First-principles data

Mg2ZnCd2O5 (space group Imm2); HISS; theoretical smallest direct gap 3.076 eV
Be₂ZnSe₃ (space group Cc, No. 9), +3.6% biaxial strain in the (001) plane, other dimensions held; r²SCAN; lowest optical phonon at the zone centre (negative if imaginary) 78.67 cm⁻¹; mean electronic relative permittivity 5.833; long-wavelength refractive index (mean over directions) 2.415
KLiS (space group P4/nmm); LAK; formation energy -1.45 eV/atom
MgGa2Se2Te2 (space group C2); r²SCAN; volume 29.1 Å³/atom
WRh₂ (space group Immm, No. 71); PET-OMat-S (machine-learned potential); formation energy -0.19 eV/atom
NiPtF₆ (space group R-3, No. 148), +0.75% biaxial strain in the (10-10) plane; B1WC; net magnetic moment 0.25 μB/atom; vs experiment: unstrained NiPtF6 (LiSbF6 type, R-3): saturation moment per atom 0.136 μB (4.2 K, magnetization vs 1/H)
Cu₂B₂STeSe₂ (space group C2, No. 5); r2SCAN+D3(BJ); mean electronic relative permittivity 9.322; long-wavelength refractive index (mean over directions) 3.053
Ba₂Zn (space group I4/mmm, No. 139); PET-OMAD-S (machine-learned potential); volume 40.2 Å³/atom